Computed values

Compound  Case  Functional  Remark  Minimum center–ligand bond length r(Mg–C) [Å]  Maximum centre-to-ligand Mg–C distance [Å]  Mg–O distance [Å]  Cyclopentadienyl–magnesium–oxygen angle [deg]
gaseous MgCp(OtBu)⁻  doublet, anion of: (tert-butoxo)(cyclopentadienyl)magnesium  ωB97X-D3(BJ)  the ion is at best metastable  2.467  2.521  1.865  129